DFT results

According to r2SCAN+rVV10, the (010) surface of MgNiP2S6 (space group P21) has an E_surf of 0.14 J m-2.
At the r2SCAN level, the (010) surface plane of Cs3W2Si2N8 (space group No. 25) shows an E_surf of 1.04 J m-2.
At the r2SCAN+rVV10 level, the (001) surface plane of BaSrI4 (space group No. 10) shows an E_surf of 0.07 J m-2.
According to r2SCAN, the (213) surface of CaPdZnSi2 (space group I-4m2) has an E_surf of 1.23 J m-2.